DFT results

transition-state theory on RPBE//r²SCAN+rVV10 gives the etch step (*Ge)2(*GeCl)SiCl + HCl(g) → (*Ge)2SiCl2 + *GeHCl (HCl breaking the Si-Ge dimer bond; Ge in place of three of the site's Si neighbours) on Si(100)-(2×1):Cl with one Cl on each dimer atom (in-plane supercell area: 1.18 nm2) (remark: r2SCAN+rVV10 missed its lab check on barriers) a log10 of the pseudo-first-order rate constant in s⁻¹ per free site, from the gas at 1 Torr and 25 °C of -36.3, a log10 of the pseudo-first-order rate constant in s⁻¹ per free site, from the gas at 1 Torr and 250 °C of -19.6 and a log10 of the pseudo-first-order rate constant in s⁻¹ per free site, from the gas at 1 Torr and 600 °C of -10.6. transition-state theory on HSE06-D3(BJ)//r²SCAN+rVV10 with a CCSD(T) cluster correction gives the etch step (*O)SiF3 + HCl(g) → *OH + SiClF3(g) (HCl breaking the last Si-O back bond; once the site has reacted with 2 HF) on α-cristobalite SiO2(101) with a surface fluorine density of 4.9 nm⁻² (lateral cell size: 1.63 nm²) (remark: r2SCAN+rVV10 missed its lab check on barriers) a common logarithm of the rate in s⁻¹ per empty site for crossing the barrier from the gas at 1 Torr and 25 °C of -21.0, a common logarithm of the rate in s⁻¹ per empty site for crossing the barrier from the gas at 1 Torr and 250 °C of -11.3, a common logarithm of the rate in s⁻¹ per empty site for crossing the barrier from the gas at 1 Torr and 600 °C of -6.0, a log10 of the rate constant in s⁻¹ for passage from the adsorbed state through the TS at 25 °C of -14.8 and a log10 of the rate constant in s⁻¹ for passage from the adsorbed state through the TS at 250 °C of -3.7. transition-state theory on RPBE//r²SCAN+rVV10 gives the reaction N-H* + HfCl4 → N-HfCl3* + HCl (first ligand exchange) on β-phase Si3N4(0001) with surface group densities of 6.0 nm⁻² (NH2) and 6.0 nm⁻² (NH) (1.50 nm² simulation cell) (remark: r2SCAN+rVV10 missed its lab check on barriers; a lower path may exist; the products lie above the transition state) a lg(r/s⁻¹) per free surface site, gas → TS, 1 Torr, 100 °C of -14.1, a lg(r/s⁻¹) per free surface site, gas → TS, 1 Torr, 200 °C of -11.0, a lg(r/s⁻¹) per free surface site, gas → TS, 1 Torr, 300 °C of -8.9 and a lg(r/s⁻¹) per free surface site, gas → TS, 1 Torr, 400 °C of -7.5. transition-state theory on HSE06-D3(BJ)//r²SCAN+rVV10 predicts that the reaction Ge2H6(g) + Cl* → GeH3* + GeH3Cl(g) (exchange with a surface group; the two bonds swap partners) at a surface Ge atom next to Si on Cl/Si(001)-(2×1) (2.36 nm² simulation cell) (remark: not checked against measurements; a lower path may exist) has a lg(r/s⁻¹) per free surface site, gas → TS, 1 Torr, 400 °C of -12.5, a lg(r/s⁻¹) per free surface site, gas → TS, 1 Torr, 600 °C of -9.3, a lg(r/s⁻¹) per free surface site, gas → TS, 1 Torr, 800 °C of -7.2, a lg(r/s⁻¹) per free surface site, gas → TS, 1 Torr, 1000 °C of -5.8, a common logarithm of the rate constant in s⁻¹ for the adsorbed reactant to cross the barrier at 400 °C of -4.1 and a common logarithm of the rate constant in s⁻¹ for the adsorbed reactant to cross the barrier at 600 °C of -0.5. transition-state theory on ωB97M-V//r²SCAN+rVV10 gives the reaction NH3(g) + CH3* → NH2* + CH4(g) (exchange with a surface group; the molecule's H atom bonds to the surface group's C atom, and the rest of the molecule stays on the surface) at a surface Ga atom on H-precovered Al0.25Ga0.75N(0001), reaction site excepted (θ(H) = 3/4, H adsorbed on a neighbouring Ga atom, in-plane cell area 1.04 nm²) (remark: not checked against measurements; one random arrangement of the alloy) a lg(r/s⁻¹) per free surface site, gas → TS, 1 Torr, 700 °C of 3.7, a lg(r/s⁻¹) per free surface site, gas → TS, 1 Torr, 900 °C of 3.4, a lg(r/s⁻¹) per free surface site, gas → TS, 1 Torr, 1100 °C of 3.3, a common logarithm of the rate constant in s⁻¹ for the adsorbed reactant to cross the barrier at 700 °C of 4.7, a common logarithm of the rate constant in s⁻¹ for the adsorbed reactant to cross the barrier at 900 °C of 6.2 and a common logarithm of the rate constant in s⁻¹ for the adsorbed reactant to cross the barrier at 1100 °C of 7.2. transition-state theory on r²SCAN+rVV10 predicts that the ligand transfer F* + Si(CH3)4 → CH3* + SiF(CH3)3, which hands CH3 to a top Hf atom (originally bonded to 5 F and 3 O) on fluorinated monoclinic HfO2(-111), with 18.3 F per nm² (1.31 nm² cell) (remark: this method missed its lab check on barriers; a higher saddle may lie on the way; other bonds change too; the products lie above the transition state; the starting site has a lower form; the surface is metastable, as it has a lower form) has a log10 of the pseudo-first-order rate constant in s⁻¹ per free site, from the gas at 1 Torr and 150 °C of -14.3, a log10 of the pseudo-first-order rate constant in s⁻¹ per free site, from the gas at 1 Torr and 250 °C of -11.5, a log10 of the pseudo-first-order rate constant in s⁻¹ per free site, from the gas at 1 Torr and 350 °C of -9.5, a lg(k/s⁻¹) at 150 °C, reactant already adsorbed of -7.8, a lg(k/s⁻¹) at 250 °C, reactant already adsorbed of -4.2 and a lg(k/s⁻¹) at 350 °C, reactant already adsorbed of -1.8. transition-state theory on HSE06-D3(BJ)//r²SCAN+rVV10 with a CCSD(T) cluster correction predicts that the etch step (*Ge)3GeH + HBr(g) → (*Ge)3GeBr + H2(g) (HBr replacing H) on H-terminated Ge(111) (one H per surface Ge atom) (lateral cell size: 1.25 nm²) (remark: r2SCAN+rVV10 missed its lab check on barriers) has a common logarithm of the rate in s⁻¹ per empty site for crossing the barrier from the gas at 1 Torr and 25 °C of -16.6, a common logarithm of the rate in s⁻¹ per empty site for crossing the barrier from the gas at 1 Torr and 250 °C of -7.9, a common logarithm of the rate in s⁻¹ per empty site for crossing the barrier from the gas at 1 Torr and 600 °C of -3.1 and a log10 of the rate constant in s⁻¹ for passage from the adsorbed state through the TS at 25 °C of -9.3. transition-state theory on rev-vdW-DF2//r²SCAN+rVV10 predicts that the reaction Si3H8(g) + H* → SiH3* + Si2H6(g) (exchange with a surface group; the molecule's Si atom gives one of its own H atoms to the leaving group, and takes the surface's) at a surface Si atom on hydrogen-covered silicon (001)-2×1 surface with a single subsurface phosphorus atom immediately under the reacting site (2.36 nm² simulation cell) (remark: not checked against measurements; its electronic state is in doubt; other bonds change too) has a lg(r/s⁻¹) per free surface site, gas → TS, 1 Torr, 400 °C of -6.3, a lg(r/s⁻¹) per free surface site, gas → TS, 1 Torr, 600 °C of -4.2, a lg(r/s⁻¹) per free surface site, gas → TS, 1 Torr, 800 °C of -2.9, a lg(r/s⁻¹) per free surface site, gas → TS, 1 Torr, 1000 °C of -2.0, a common logarithm of the rate constant in s⁻¹ for the adsorbed reactant to cross the barrier at 400 °C of 2.9 and a common logarithm of the rate constant in s⁻¹ for the adsorbed reactant to cross the barrier at 600 °C of 5.5. transition-state theory on RPBE//r²SCAN+rVV10 gives the reaction O-H* + SiHCl3 → O-SiHCl2* + HCl (first ligand exchange) on hydroxyl-terminated α-Al2O3(0001), 15.3 bridging OH per nm² (1.37 nm² simulation cell) (remark: r2SCAN+rVV10 missed its lab check on barriers) a lg(r/s⁻¹) per free surface site, gas → TS, 1 Torr, 100 °C of -14.9, a lg(r/s⁻¹) per free surface site, gas → TS, 1 Torr, 200 °C of -11.6, a lg(r/s⁻¹) per free surface site, gas → TS, 1 Torr, 300 °C of -9.4 and a lg(r/s⁻¹) per free surface site, gas → TS, 1 Torr, 400 °C of -7.9. transition-state theory on rev-vdW-DF2//r²SCAN+rVV10 predicts that the reaction GaH(g) + NH2* → NH(GaH2)* (insertion in a surface bond) at a surface Al atom on H-precovered AlN(0001), reaction site excepted (θ(H) = 3/4, H adsorbed on a neighbouring Al atom, in-plane cell area 1.00 nm²) (remark: not checked against measurements; a lower path may exist; the surface rearranged as it relaxed) has a lg(r/s⁻¹) per free surface site, gas → TS, 1 Torr, 1100 °C of 1.6, a lg(r/s⁻¹) per free surface site, gas → TS, 1 Torr, 1350 °C of 1.9, a lg(r/s⁻¹) per free surface site, gas → TS, 1 Torr, 1600 °C of 2.1, a common logarithm of the rate constant in s⁻¹ for the adsorbed reactant to cross the barrier at 1100 °C of 3.9, a common logarithm of the rate constant in s⁻¹ for the adsorbed reactant to cross the barrier at 1350 °C of 5.4 and a common logarithm of the rate constant in s⁻¹ for the adsorbed reactant to cross the barrier at 1600 °C of 6.5. transition-state theory on RPBE//r²SCAN+rVV10 gives the etch step HF(g) → F (on 2 Cu) + H (on 2 Cu) (HF breaking its H-F bond) on bare Cu(100) (1.01 nm² cell) (remark: not checked against measurements) a log10 of the pseudo-first-order rate constant in s⁻¹ per free site, from the gas at 1 Torr and 25 °C of -8.2, a log10 of the pseudo-first-order rate constant in s⁻¹ per free site, from the gas at 1 Torr and 250 °C of -3.3 and a log10 of the pseudo-first-order rate constant in s⁻¹ per free site, from the gas at 1 Torr and 600 °C of -0.5. transition-state theory on rev-vdW-DF2//r²SCAN+rVV10 predicts that the reaction GaCl3(g) + H* → GaCl2* + HCl(g) (exchange with a surface group; the molecule's Cl atom bonds to the surface group's H atom, and the rest of the molecule stays on the surface) at a surface Ga atom on H-covered GaN(0001) (H on three top atoms in four, 1.05 nm² cell) (remark: not checked against measurements; a lower path may exist) has a lg(r/s⁻¹) per free surface site, gas → TS, 1 Torr, 700 °C of 1.1, a lg(r/s⁻¹) per free surface site, gas → TS, 1 Torr, 900 °C of 1.3, a lg(r/s⁻¹) per free surface site, gas → TS, 1 Torr, 1100 °C of 1.5, a common logarithm of the rate constant in s⁻¹ for the adsorbed reactant to cross the barrier at 700 °C of 5.7, a common logarithm of the rate constant in s⁻¹ for the adsorbed reactant to cross the barrier at 900 °C of 7.0 and a common logarithm of the rate constant in s⁻¹ for the adsorbed reactant to cross the barrier at 1100 °C of 7.9. transition-state theory on RPBE//r²SCAN+rVV10 gives the reaction GeH4(g) → GeH3* + H* (dissociative adsorption) at the two atoms of one dimer (bare Si and bare Si) on clean Si(001)-2×1, with one As atom just under the site (2.36 nm² cell) (remark: r2SCAN+rVV10 missed its lab check on barriers; its electronic state is in doubt) a lg(r/s⁻¹) per free surface site, gas → TS, 1 Torr, 400 °C of -0.7, a lg(r/s⁻¹) per free surface site, gas → TS, 1 Torr, 600 °C of 0.2, a lg(r/s⁻¹) per free surface site, gas → TS, 1 Torr, 800 °C of 0.7 and a lg(r/s⁻¹) per free surface site, gas → TS, 1 Torr, 1000 °C of 1.2.